VO [R-3m], (11-20) surface, 6.6 Å film by DFT-HSE06 => work function 3.8 eV
Zr3Ti2Zn, (110) film, about 9 Å thick, with V for the outermost Ti by DFT-HSE06 => work function 4.0 eV
Ba2Sr3Pd [Immm], (010) surface, 11.9 Å film by DFT-r2SCAN => work function 2.5 eV
InAlSe3 [R3m], sheet, 2 layers by rVV10 (remark: doubtful) => work function 6.2 eV
NiCu₂Sn₄ [R3̄m, rhombohedral], (101̄1) surface, 10.8 Å film by DFT-HSE06 => work function 4.4 eV
Pt₈Ni [I4/mmm, tetragonal], (0 0 1) surface, 3.9 Å film by DFT-PBEsol => work function 5.8 eV
TaWSi₄ [P4/mmm, tetragonal], (1 1 0) surface, 4.6 Å film by DFT-PBEsol => work function 4.5 eV
CsRh₂As₂ [I4/mmm, tetragonal], (1 0 1) surface, 7.7 Å film by DFT-PBEsol => work function 3.9 eV
HfAuN, slab cut parallel to the (010) plane, about 10 Å thick (on the ordered crystal's own axes), with Cu for the outermost Au by TM => work function 3.5 eV
La₆NSe₃S₂ [C2/m, monoclinic], (0 1 0) surface, 6.1 Å film by DFT-PBEsol => work function 2.9 eV
Zr₃In, slab cut parallel to the (0001) plane, about 10 Å thick by v2-sregTM => work function 4.2 eV
Fe3PtNi2 [P4/mmm], (110) surface, 5.5 Å film by DFT-r2SCAN => work function 4.8 eV
Mg₂ScCu [I4/mmm, tetragonal], (1 0 0) surface, 11.1 Å film by DFT-PBEsol => work function 3.5 eV
Zn2InSb2 [P-3m1], (11-20) surface, 4.3 Å film by HSEsol+SOC (remark: doubtful) => work function 4.8 eV
Zr₆Al₂P [P6̄2m, hexagonal], (101̄0) surface, 6.5 Å film by MS-B86bl => work function 3.6 eV
AuCuSn2 [P-3m1], (10-10) surface, 11.0 Å film by DFT (LDA) => work function 4.4 eV
Ti₈ZnSb₂ [C2/m, monoclinic], (0 0 1) surface, 6.4 Å film by DFT-PBEsol => work function 3.7 eV
KTiS2 [R3m], (11-20) surface, 5.3 Å film by DFT-HSE06 (remark: doubtful) => work function 3.1 eV
CoAu₂Zn₅, slab cut parallel to the (100) plane, about 8 Å thick (on the ordered crystal's own axes) by DFT-PBEsol => work function 4.5 eV
HfTi₂N [Cmmm, orthorhombic], (1 0 0) surface, 11.4 Å film by r²SCAN+SOC => work function 4.3 eV
PtAs [P6₃/mmc, hexagonal], (101̄0) surface, 13.4 Å film by DFT-PBEsol => work function 4.8 eV
YbSn3, (111) film, about 11 Å thick by MVS => work function 3.9 eV
Ba4InO [I41/a], (001) surface, 9.0 Å film by DFT-HSE06 => work function 2.0 eV
SnSeTe [C2/m, monoclinic], (1 0 0) surface, 17.5 Å film by DFT-PBEsol => work function 5.1 eV